Computed values

Within r²SCAN+rVV10, a polar o-phase (Pca21) ZrO2 (011) film with 4 layers of metal ions and vacuum on both sides (P ∥ c, 3 H2O(ads) per face and 1 H⁺ transferred (+ face → − face) per 38 Å² cell) (remark: not checked against measurements) is found to have an average bond length of H2O coordinated to 1 cation on the positively polarized surface of 2.19 Å and a mean Bader charge of H2O ligands bound to 1 cation on the face at the positive end of the polarization of 0.00 e.

Within r²SCAN+rVV10, a free-standing α-Al2O3(0001) thin film (corundum, R-3c, 8 cation layers) (hkl in the 4.8 × 4.8 × 13.0 Å cell setting, 2 HF/20 Å² adsorbed on each face) (remark: not checked against measurements; sensitive to the arrangement of H) is found to have an average bond length of 1-fold cation-coordinated H2O at the termination with the lower vacuum level of 1.92 Å and an average Bader charge of H2O bonded to 1 cation on the surface with the lower vacuum level of -0.01 e.